Simulation summary

crystal, case, method, remark, Ir–H bond length [Å], shortest Ir–Ir bond [Å], longest Ir–Ir bond [Å]
adsorbate-free Ir(111), "surface Ir atom (bonded to H and 9 Ir; 0.1 Å above the adsorbate-free surface's top heavy atom; one of 2 alike) beside the adsorbed product of the step H2 → H* + H* (H2 dissociates at a bond to H), θ = 0.98 nm⁻²", r²SCAN+rVV10, the product may have lower forms, 1.59, 2.71, 2.74